Within r2SCAN+D3(BJ), NbW3S4Se4 [Imm2] is found to have a density of states within about 0.4 eV of the Fermi level of 0.290 states/eV per atom.
NbReS₈Zr₂ [Imm2] ([001] axis strained uniaxially by +1.5%) was studied in BEEF-vdW, where its density of states within about 0.4 eV of the Fermi level equals 0.301 states/eV per atom.